r²SCAN+rVV10 run on AlN(10-10) surface with every topmost Al capped by one OH and every topmost N by one H, surface O atom (bonded to 2 H and Al; donating an H bond to Cl, donating an H bond to O; 0.1 Å above the adsorbate-free surface's top heavy atom) beside reacted HCl (split into Cl (with no bond to the surface) and H (on O)), coverage 1.08 per nm² (remark: the surface is metastable, as it has a lower form; other products may be lower) finished: smallest bonded O–H distance = 1.01 Å, longest O–H bond = 1.05 Å, bond distance R(O–Al) = 1.81 Å, H···A contact length of the donated hydrogen bond (A = O) = 1.65 Å, H···A contact length of the donated hydrogen bond (A = Cl) = 1.79 Å